1. jervisite (NaScSi$_{2}$O$_{6}$): r2SCAN number of electrons in occupied 3d states per Sc atom 1.2, DOS-weighted average of E − E$_{VBM}$ over occupied Sc 3d states -2.69 eV, number of electrons in occupied 3p states per Si atom 0.9, DOS-weighted average of E − E$_{VBM}$ over occupied Si 3p states -4.19 eV, number of electrons in occupied 2p states per O atom 5.1, DOS-weighted average of E − E$_{VBM}$ over occupied O 2p states -2.37 eV
2. La8IrAg2 (C2/m): r2SCAN number of electrons in occupied 5d states per La atom 2.3, E$_{F}$-referenced center of mass of the occupied La 5d partial DOS -1.28 eV, number of electrons in occupied 4f states per La atom 0.1, E$_{F}$-referenced center of mass of the occupied La 4f partial DOS -1.28 eV, number of electrons in occupied 5d states per Ir atom 7.9, E$_{F}$-referenced center of mass of the occupied Ir 5d partial DOS -2.85 eV
3. C$_{13}$H$_{10}$F$_{3}$N$_{3}$O$_{2}$ (P$\bar{1}$): r²SCAN+rVV10 number of electrons in occupied 2p states per N atom 3.4, DOS-weighted average of E − E$_{VBM}$ over occupied N 2p states -4.49 eV, number of electrons in occupied 2p states per F atom 5.2, DOS-weighted average of E − E$_{VBM}$ over occupied F 2p states -6.23 eV
4. KScGeTe$_{3}$ (P2$_{1}$/m): r²SCAN+rVV10 number of electrons in occupied 4p states per Ge atom 2.3, number of electrons in occupied 5s states per Te atom 1.8, DOS-weighted average of E − E$_{VBM}$ over occupied Te 5s states -10.82 eV, number of electrons in occupied 5p states per Te atom 4.6, DOS-weighted average of E − E$_{VBM}$ over occupied Te 5p states -2.28 eV